Computed values

r²SCAN predicts that Al<sub>4</sub>GaZn<sub>3</sub>La<sub>2</sub> (space group P-4m2, no. 115) has a resistivity–mean free path product along the worst axis of 47.8 ×10⁻¹⁶ Ω m².
r²SCAN gives CuEu<sub>2</sub>S<sub>3</sub> (space group Pnma, no. 62) a Eu 5d PDOS per atom integrated over occupied states of 1.6, a Eu 4f PDOS per atom integrated over occupied states of 6.6, a normalized first moment of the occupied Eu 4f projected density of states about E<sub>F</sub> of -0.55 eV, a Cu 3d PDOS per atom integrated over occupied states of 9.6, a normalized first moment of the occupied Cu 3d projected density of states about E<sub>F</sub> of -2.33 eV and a S 3p PDOS per atom integrated over occupied states of 4.7.
r²SCAN+rVV10 predicts that TcKCl<sub>3</sub> (space group C2/c, no. 15) has a bulk modulus K of 22 GPa.
r²SCAN gives MgSr<sub>2</sub> (space group I4/mmm, no. 139) a distance between the nearest strontium and magnesium atoms of 3.63 angstrom.